Calculated properties

hydroxylated α-Al₂O₃(0001) surface with 15.3 bridging OH groups per nm², Nb atom (bonded to 5 Cl, and to O of the surface) of intact adsorbed NbCl5, coverage 0.73 × 10¹⁴ cm⁻² by PBEsol ΔSCF on r2SCAN+rVV10 geometries (remark: its lab check passed, but had no case like this; its calibration, in a metal, may not carry over; a bond of the surface opens; less sure, as electrons probably drifted into a level that the hole pulls down; less sure for a transition metal in a compound) -> Nb 3d5/2 core-level binding energy (CLBE, from the surface's pre-adsorption vacuum level, aligned to one measured peak) 211.43 eV